## ordered Zn0.5Hg1.5V2O7 (C2)
HSE results
remark: doubtful: it includes the strain energy of another functional's geometry
Zn2V2O7–Hg2V2O7 mixing energy (C2/m endmembers as reference): 3.520 meV per atom